Calculated properties

Calculations on Fe₃Pt₂ (space group #139) with WC yield a theoretical bandgap energy of 0.00 eV.
Calculations on CrB4 (space group Immm) with hybrid DFT (HSE06) yield a theoretical bandgap energy of 0.00 eV.